Formula, System, Method, Remark, "Common logarithm of the net per-site reaction rate in s⁻¹ at 150 °C, competition from other reactions ignored", "Common logarithm of the net per-site reaction rate in s⁻¹ at 250 °C, competition from other reactions ignored", "Common logarithm of the net per-site reaction rate in s⁻¹ at 350 °C, competition from other reactions ignored"
amorphous SiO₂ with 4.1 OH/nm², "reaction O-[C8H11O2Si]* + HfCp(NMe2)3 → O-Hf(C5H5)(NMe2)2* + [C8H11O2Si]NMe2 (HfCp(NMe2)3 = (cyclopentadienyl)tris(dimethylamido)hafnium) at a full inhibitor layer of trimethoxy(phenyl)silane (bound by SiPh(OMe)3 + H* → SiC8H11O2* + CH4O; 2.1 per nm²), in-plane cell area 1.45 nm², pressure of the gas 10 Pa", transition-state theory on optB88-vdW//r2SCAN+rVV10, not checked against measurements; one patch of a glass that a learned potential made; the slab has a lower form; with estimated vibrations, -26.3, -22.5, -20.0
a-Si₃N₄ with an areal density of 4.3 per nm² for NH₂ and 4.3 per nm² for NH, "reaction N-H* + Hf(OtBu)4 → N-Hf(OtBu)3* + tBuOH (Hf(OtBu)4 = tetrakis(tert-butoxo)hafnium) at a full inhibitor layer of acetic acid (bound by AcOH + NH2* → C2H3O2* + NH3; 4.3 per nm²), in-plane cell area 1.16 nm², pressure of the gas 10 Pa", transition-state theory on rev-vdW-DF2//r2SCAN+rVV10, "not checked against measurements; crowded by its periodic images; from a constrained structure, not a true saddle; its edge-sharing tetrahedra may be unusually reactive; one patch of a glass that a learned potential made; the slab has a lower form; with estimated vibrations", -30.4, -26.0, -22.9